Computed values

1. MgGeTeO6 in P-31c, Ge on Mg's site: r2SCAN with HSE06 band edges (remark: further charges may be stable) transition level above valence band (+2/0) 3.08 eV, transition level below conduction band (+2/0) 1.65 eV
2. rhombohedral CdBrCl in R3m: r2SCAN+rVV10 exfoliation energy 12.3 meV/Å², exfoliation energy 54 meV/atom, layer step in vacuum level 0.13 eV, layer thickness between outermost nuclei 3.01 Å, layer strain when freed -0.2 %
3. orthorhombic Ag2HgSnTe2Se2 (001) surface in Fmm2, top layer half a plane of Ag, then 2 Se: r2SCAN+rVV10 work function 5.20 eV
4. PdF2-type MgF2 (111) surface, top layer 3 F, then Mg4F2: DFT-r2SCAN surface energy 0.70 J/m2
5. Mg3PdO2(BO3)2 in C2/m, (100) surface, ending in O over Mg, O and B: DFT-r2SCAN tensile surface stress averaged over directions 2.0 N/m
6. Sc6NiTe2 in P-62m, (0001) surface, ending in Sc3Te2 over Sc3Ni: DFT-r2SCAN work function 3.37 eV
7. monoclinic Ba5CrN5 in C2/m, neutral Ba vacancy defect (Vac_Ba), site 4i at 0.34 0 0.01, Ba-rich: r2SCAN+rVV10 unrelaxed formation energy 3.99 eV
8. monoclinic InGa2Te3 in C2/m, Te vacancy defect (Vac_Te), site 4i at 0.47 0 0.68: r2SCAN+rVV10 with HSE06 band edges transition level above valence band (0/-1) 1.06 eV, transition level below conduction band (0/-1) 0.55 eV, transition level above valence band (-1/-2) 1.23 eV, transition level below conduction band (-1/-2) 0.39 eV
9. chalcopyrite Ga2AsP in I-42d, (001) surface, ending in half a plane of Ga over AsP: DFT-r2SCAN surface energy 1.10 J/m2
10. cubic perovskite CsHgF3 (210) surface, top layer half a plane of CsF, then HgF2: DFT-r2SCAN tensile surface stress averaged over directions 0.0 N/m
11. orthorhombic GaCrSe3 in Cmc21: r2SCAN+rVV10 exfoliation energy 18.9 meV/Å², exfoliation energy 44 meV/atom, layer ionisation energy 5.97 eV, layer electron affinity 4.73 eV
12. orthorhombic As2SO6 in P21212: DFT-HSE06 computed layer band gap 5.91 eV
13. monoclinic ordered In0.125Al0.875N in Cm, C incorporated on the N sublattice (C_N), site 2a at 0.28 0 0.67: r2SCAN with HSE06 band edges zero phonon line (electron capture at charge 0) 2.76 eV, relaxation energy (electron capture at charge 0) 0.77 eV, mean phonon energy (electron capture at charge 0) 75 meV, lower bound on the Huang Rhys factor (electron capture at charge 0) 10.2, classical barrier to nonradiative capture (electron capture at charge 0) 1.28 eV, emission peak if radiative (electron capture at charge 0) 1.99 eV
14. Ti3GaC2 in P63/mmc, (10-10) surface, ending in TiGa over TiC: DFT-r2SCAN work function 3.98 eV
15. BaCa2Si3O9 in P-1, interstitial H, in the growth that favours it most: r2SCAN with HSE06 band edges formation energy with Fermi level in mid gap 1.46 eV
16. c-In2O3, Hf-vacancy pair (Hf_In–Vac_In): DFT-HSE06 (remark: the host may rearrange around Hf_In–v_In(+1)) net spin moment (charge +1) 1 μB